Calculated properties

| compound | space group | case | functional | remark | result |
|---|---|---|---|---|---|
| Ti2PtAl3 | R-3m | - | PET-OMat-S (machine-learned potential) | - | shear modulus (Hill average) 87.97 GPa; Young's modulus (Hill average) 217.0 GPa; elastic constant C11 233.2 GPa; elastic constant C12 65.73 GPa; elastic constant C13 87.40 GPa; elastic constant C33 285.1 GPa |
| monoclinic Ba2 O9 V3 | P2₁, No. 4 | - | PBEsol+U | - | largest spin moment on one atom 1.008 μB |
| trigonal Cd2 Te3 Zn1 | P3m1, No. 156 | (0001)-plane biaxial strain: +0.5% | GGA-PBEsol | - | lowest optical phonon at the zone centre (negative if imaginary) 27.04 cm⁻¹ |
| cubic H6 Rb1 Ru1 Y1 | F4̄3m, No. 216 | - | GGA-PBEsol | - | static permittivity 36.4 |
| Ta2Co2Ir3Rh | Fmmm | - | HSE | without LO-TO splitting | top optical phonon 267 cm-1 |
| hexagonal C1 S1 Sc1 Y1 | P6̄m2, No. 187 | - | HISS | - | elastic constant C44 82.97 GPa; Poisson's ratio (Hill average) 0.219; longitudinal speed of sound in a polycrystal 7.520 km/s; transverse speed of sound in a polycrystal 4.510 km/s; elastic Debye temperature 576.7 K |
| hexagonal As1 Ca1 Cd1 H1 | P6₃mc, No. 186 | - | SevenNet-0 (machine-learned potential) | - | shear modulus (Hill average) 20.63 GPa; Young's modulus (Hill average) 53.24 GPa; elastic constant C11 73.91 GPa; elastic constant C12 32.43 GPa; elastic constant C13 27.45 GPa; elastic constant C33 60.64 GPa |
| stannite-type Cu₂CdSiTe₄ | - | [100] axis strained uniaxially by -1% | sX-LDA | - | calculated smallest direct gap 1.271 eV |
| monoclinic Ba3 Hf3 P1 Sb5 | Cm, No. 8 | - | GGA-PBEsol | - | longitudinal speed of sound in a polycrystal 3.560 km/s; transverse speed of sound in a polycrystal 1.943 km/s; elastic Debye temperature 208.5 K |
| monoclinic ordered Sc₀.₂₅In₀.₂₅Al₀.₅N | C2/m, No. 12 | - | HSE | - | mean electron mass 0.54 m_e |
| rhombohedral Ge1 O4 Sc2 | R3̄m, No. 166 | - | rVV10 | without LO-TO splitting | top optical phonon 556 cm-1 |
| triclinic ordered BaGaAlSe₁.₅S₂.₅ | P1, No. 1 | - | r²SCAN | - | mean distance from Se to its 2 nearest neighbours 2.406 Å |